Calculated properties

Lu10CuAu (I4/mmm) | r2SCAN+SOC | average volume per atom 26.4 Å³ per atom
hexagonal La3CuAl3Si2 (lanthanum copper aluminum silicide) (P-62m) | DFT-r2SCAN | average volume per atom 22.2 Å³ per atom